Calculated properties

According to r²SCAN+rVV10, C13H11NO4 (space group P-1, #2) has a ΔE_f of -0.27 eV per atom.